| Compound | Space group | Case | Theory | Remark | Energy of formation [eV] |
|---|---|---|---|---|---|
| Y<sub>2</sub>AgGa<sub>9</sub> | P4/mmm | neutral Ag antisite on the Y site (Ag<sub>Y</sub>), vs. pure elements, 24 atoms/cell | HSE06 hybrid DFT | doubtful: it includes the strain energy of another functional's geometry | 2.76 |